| compound | symmetry | case | functional | result |
|---|---|---|---|---|
| TaMo5Te8 | P31 | (10-11) surface, slab: large | RPBE | RPBE adsorption energy of C 1.10 eV; RPBE adsorption energy of O -0.76 eV; RPBE adsorption energy of C relative to that of O 1.86 eV |
| orthorhombic Al2MgSiN4 | Pmn21, no. 31 | - | RPBE | RPBE adsorption energy of C 4.31 eV |
| ScNiAl2 | Cmcm | (010) surface | RPBE | RPBE adsorption energy of C 1.34 eV |